Simulation summary

We ran PBE on cobalt nickel silicide (Co2NiSi6) [Cmmm] (remark: doubtful: it includes the strain energy of another functional's geometry) and found that its energy relative to the I4/mmm ordering is -2.836 meV per atom.